At the DFT (r2SCAN) level, Si at the W Σ3 (112) symmetric tilt GB with [1-10] tilt axis (bcc) (segregation site: most open W, boundary area per solute atom = 0.74 nm²) (remark: this method missed its lab check) shows a segregation energy from a substitutional site in bulk W (negative if bound) of -0.03 eV.